According to transition-state theory on optB88-vdW//r²SCAN+rVV10, H2O adsorbed on a full inhibitor layer of hexafluoroacetylacetone (enol) (bound by Hhfac + NH2* → C5HO2F6* + NH3; 1.7 per nm²) on amorphous Si3N4 with 4.3 NH2 and 4.3 NH per nm² (1.16 nm² cell) (remark: r2SCAN+rVV10 missed its lab check on layers' densities and losses; one patch of a glass that a learned potential made; the slab has a lower form) has an Arrhenius activation energy for molecular desorption (250 °C) of 0.23 eV, a common logarithm of k_des in s⁻¹ for the molecularly adsorbed species leaving intact at 150 °C of 12.4 and a common logarithm of k_des in s⁻¹ for the molecularly adsorbed species leaving intact at 250 °C of 12.9. According to transition-state theory on r²SCAN+rVV10, MoCl5 adsorbed on a full inhibitor layer of CF3COOH (bound by CF3COOH + OH* → C2O2F3* + H2O; 3.4 per nm²) on amorphous SiO2 with 4.1 OH per nm² (1.45 nm² cell) (remark: not checked against measurements; one patch of a glass that a learned potential made; the slab has a lower form; with estimated vibrations) has an Arrhenius activation energy for molecular desorption (400 °C) of 0.62 eV, a log10(ν_des / s⁻¹) for desorption of the intact molecule at 400 °C of 17.6, a common logarithm of k_des in s⁻¹ for the molecularly adsorbed species leaving intact at 250 °C of 11.5 and a common logarithm of k_des in s⁻¹ for the molecularly adsorbed species leaving intact at 400 °C of 12.9. At the transition-state theory on optB88-vdW//r²SCAN+rVV10 level, HfCl4 adsorbed on a full inhibitor layer of pyridine (bound by pyridine → C5H4N* + ½ H2; 4.7 per nm²), less one molecule per cell, on bare W(110) (1.48 nm² cell) (remark: not checked against measurements; the inhibitors move aside, over an unknown barrier; with estimated vibrations) shows an Arrhenius activation energy for molecular desorption (250 °C) of 2.12 eV, a common logarithm of k_des in s⁻¹ for the molecularly adsorbed species leaving intact at 150 °C of -6.9, a common logarithm of k_des in s⁻¹ for the molecularly adsorbed species leaving intact at 250 °C of -2.1 and a common logarithm of k_des in s⁻¹ for the molecularly adsorbed species leaving intact at 350 °C of 1.2. At the transition-state theory on optB88-vdW//r²SCAN+rVV10 level, tricarbonyl(trimethylenemethane)ruthenium adsorbed on a full inhibitor layer of methanethiol (bound by MeSH → CH3S* + ½ H2; 6.3 per nm²), less one molecule per cell, on clean (0001) facet of Ru (1.57 nm² cell) (remark: not checked against measurements; with estimated vibrations) shows an Arrhenius activation energy for molecular desorption (250 °C) of 0.57 eV, a common logarithm of k_des in s⁻¹ for the molecularly adsorbed species leaving intact at 150 °C of 10.7, a common logarithm of k_des in s⁻¹ for the molecularly adsorbed species leaving intact at 250 °C of 12.0 and a common logarithm of k_des in s⁻¹ for the molecularly adsorbed species leaving intact at 350 °C of 12.9. At the transition-state theory on HSE06-D3(BJ)//r²SCAN+rVV10 level, Mo(CO)6 adsorbed on a full inhibitor layer of methanesulfonic acid (bound by MeSO3H + OH* → CH3SO3* + H2O; 3.6 per nm²) on a-Al₂O₃ (7.2 OH/nm²) (1.11 nm² cell) (remark: not checked against measurements; one patch of a glass that a learned potential made; the slab has a lower form; with estimated vibrations) shows an Arrhenius activation energy for molecular desorption (250 °C) of 0.44 eV, a common logarithm of k_des in s⁻¹ for the molecularly adsorbed species leaving intact at 150 °C of 11.2, a common logarithm of k_des in s⁻¹ for the molecularly adsorbed species leaving intact at 250 °C of 12.2 and a common logarithm of k_des in s⁻¹ for the molecularly adsorbed species leaving intact at 350 °C of 12.9. At the transition-state theory on optB88-vdW//r²SCAN+rVV10 level, trimethoxy(propyl)silane adsorbed on clean (110) facet of Mo (1.12 nm² cell) (remark: not checked against measurements; the adsorbed molecule has a nearly broken bond) shows an Arrhenius activation energy for molecular desorption (250 °C) of 1.73 eV, a common logarithm of k_des in s⁻¹ for the molecularly adsorbed species leaving intact at 150 °C of 0.9, a common logarithm of k_des in s⁻¹ for the molecularly adsorbed species leaving intact at 250 °C of 4.8, a common logarithm of k_des in s⁻¹ for the molecularly adsorbed species leaving intact at 350 °C of 7.5 and a common logarithm of k_des in s⁻¹ for the molecularly adsorbed species leaving intact at 450 °C of 9.4.